Computed values

Q: What does PET-OMat-S (machine-learned potential) give for open-framework silicon (Si24) (+1.6% [001] uniaxial strain, lateral dimensions fixed)?
A: The strain energy is 2.290 meV/atom and the tension-positive uniaxial stress is 2.083 GPa.